Calculated properties

| Crystal | Symmetry | Case | Theory | Remark | ¹⁷⁷Hf A-tensor eigenvalue of smallest magnitude [MHz] | ¹⁷⁷Hf principal hyperfine coupling constant (middle by magnitude) [MHz] | Hafnium-177 hyperfine interaction tensor eigenvalue farthest from zero [MHz] |
|---|---|---|---|---|---|---|---|
| monoclinic HfO2 | P21/c | interstitial Ta, charge 0, spin 1/2, about C1 symmetry, nucleus: Hf with 7 O at 2.04 to 2.26 Å, 3.78 Å from the atom with the most spin | HSE | hardly checked against measurements for such a metal; the orbital term is left out, and may be large; the isotropic part lacks core polarization | 9.13 | 9.28 | 10.2 |